HfCuSbO [P4/nmm] by HSE06 => net spin moment 0.00 Bohr magnetons per atom
B₂Se₂S [Cmcm] by vdW-DF3-opt2 => cell volume per atom 19.8 Å³ per atom